Simulation summary

Compound	Case	Functional	Remark	Result
surface reaction Ru(CH3C(CH)C(CH2)CH3)_ads → Ru_ads + CH3C(CH)C(CH2)CH3_ads on Ru(0001)	-	optB88-vdW//rev-vdW-DF2	the same calculation in rev-vdW-DF2 missed its lab check	activation barrier from the adsorbed reactant 0.27 eV
SiI3OH* → SiI2OH* + I* on the Si-terminated tetragonal MoSi2(112) surface	-	rev-vdW-DF2	this method missed its lab check	activation barrier from the adsorbed reactant 0.30 eV; energy of the transition state relative to the gas-phase reactant -0.53 eV
RhCl(CO)2(a) → RhCl(CO)(a) + CO(a) on silicon-precovered rhodium (111) at 9.9 Si nm⁻²	supercell area of 1.01 nm²	optB88-vdW//rev-vdW-DF2	the same calculation in rev-vdW-DF2 missed its lab check on clean surfaces' barriers; a pose with a barely broken bond is lower; an adsorbed state may be short-lived; it may split as it lands	activation barrier from the adsorbed reactant 0.22 eV
Al(CH3CH(CH2)CH3)2I* → Al(CH3CH(CH2)CH3)2* + I* on the Al-terminated θ-CuAl2(001) surface	-	optB88-vdW//rev-vdW-DF2	the same calculation in rev-vdW-DF2 missed its lab check; the top lies below the separated reactants or products	activation barrier from the adsorbed reactant 0.11 eV; energy of the transition state relative to the gas-phase reactant -1.71 eV
surface reaction SiCl3I(ads) → SiCl3(ads) + I(ads) on C49-TiSi2(021) with Si termination (lattice parameters a < c < b)	-	rev-vdW-DF2	this method missed its lab check	activation barrier from the adsorbed reactant 0.09 eV; energy of the transition state relative to the gas-phase reactant -0.34 eV
dissociation of adsorbed CH3CHC(O)CCHC into adsorbed CH2CHC(O)CCHC and H on Mo(110)	-	RPBE//rev-vdW-DF2	-	activation barrier from the adsorbed reactant 0.43 eV
Ta(HCl)(NH)Cl2* → Ta(NH)Cl2* + HCl* on the N-terminated ε-TaN(10-11) surface	-	optB88-vdW//rev-vdW-DF2	the same calculation in rev-vdW-DF2 missed its lab check; a reactant or product has no intact minimum	activation barrier from the adsorbed reactant 0.60 eV
N loss from TiNI2* to give TiI2* and N* on N/Ti-terminated TiN(100)	-	rev-vdW-DF2	this method missed its lab check; a much lower path may exist	activation barrier from the adsorbed reactant 3.45 eV
the reaction Ru(CH3C(O)CC(CH3)O)(acac)(CO)2* → Ru(acac)(CO)2* + CH3C(O)CC(CH3)O* on Ru/Si-terminated CsCl-type RuSi(110)	acac: acetylacetonate	optB88-vdW//rev-vdW-DF2	the same calculation in rev-vdW-DF2 missed its lab check	activation barrier from the adsorbed reactant 0.08 eV
reaction Al(N(CH3)2)(dmap)* → Al(N(CH3)2)* + dmap* on Al/Ni-terminated NiAl(110)	dmap: 1-dimethylamino-2-propoxide	RPBE//rev-vdW-DF2	a much lower path may exist; DFT didn't follow the whole path	activation barrier from the adsorbed reactant 1.66 eV
dissociation of adsorbed AlHCl2 into adsorbed AlCl2 and H on Ni(111)	-	RPBE//rev-vdW-DF2	the saddle is mainly another motion than the bond's breaking	activation barrier from the adsorbed reactant 0.15 eV; energy of the transition state relative to the gas-phase reactant -0.51 eV
H transfer to the surface, AlH3(N(CH3)3)* → AlH2(N(CH3)3)* + H*, on Al-terminated Al3Ti(110)	-	RPBE//rev-vdW-DF2	-	activation barrier from the adsorbed reactant 0.15 eV; energy of the transition state relative to the gas-phase reactant -0.47 eV
dissociation of adsorbed SiCl4 into adsorbed SiCl3 and Cl on Cu(111)	-	r²SCAN+rVV10//rev-vdW-DF2	the same calculation in rev-vdW-DF2 missed its lab check	activation barrier from the adsorbed reactant 0.75 eV; energy of the transition state relative to the gas-phase reactant 0.23 eV
dissociation step *Ir(CH2CHCH2)(CO)2 → *Ir(CO)2 + *CH2CHCH2 on the (110) facet of IrAl terminated by both Al and Ir	-	optB88-vdW//rev-vdW-DF2	the same calculation in rev-vdW-DF2 missed its lab check	activation barrier from the adsorbed reactant 0.81 eV
H loss from adsorbed cyclopentadienyl to give cyclo[CCHCHCHCH]* and H* on Ir(211)	-	r²SCAN+rVV10//rev-vdW-DF2	the same calculation in rev-vdW-DF2 missed its lab check	activation barrier from the adsorbed reactant 1.06 eV